A neutral Ta vacancy (site 1 of 3) in Ta4As3P (C2) (32-atom cell, from the pure elements) was studied in DFT-PBEsol (remark: doubtful: it includes the strain energy of another functional's geometry), where its ΔEf equals 3.56 eV.
Within optB86b-vdW, CoCu(112̄0) (P6̄m2, hexagonal) (8.6 Å film) (remark: doubtful: it includes the strain energy of another functional's geometry) is found to have a surface energy γ of 2.33 J/m².
Within r²SCAN+rVV10, a neutral Nb vacancy in NbRu₂Al (Fm3̄m, cubic) (32-atom cell) is found to have a DOS near EF (about ±0.4 eV) of 0.412 states/eV per atom.
Within DFT (r2SCAN), a neutral Sn self-interstitial in ordered Zr₀.₅Ti₀.₅SnS₄ (C2/m, monoclinic) (24-atom cell, from the pure elements) is found to have a ΔEf of -0.26 eV.